First-principles data

[HSE06 hybrid DFT] 4H-SiC [P63mc], Al on Si's site next to a vacancy of Si, in the lowest form on its migration path (remark: a rival form or path lies close; the pair may not be bound; the supercell may bias an open shell's anisotropy; not checked against measurements): algebraically smallest eigenvalue of Pij, the elastic dipole tensor, in the -1 charge state with EF at the valence-band edge (positive if the crystal expands) = -21.8 eV, P2 (principal elastic dipole components ordered P1 ≤ P2 ≤ P3, positive = expansive), q = -1, EF = E_VBM = -7.4 eV, maximum principal elastic dipole, charge -1, EF − E_VBM = 0 (positive for expansion) = 5.6 eV